We ran r²SCAN on Rh₅Pt in P4/mmm and found that its colour CIELAB (L*) is 92, its colour CIELAB (a*) is 0.00, its colour CIELAB (b*) is 3 and its colour CIELAB (C*) is 3.